Simulation summary

MgBi2O4 in C2/m / LAK (remark: doubtful) / direction-averaged hole mass mh (harmonic mean): 1.024 mₑ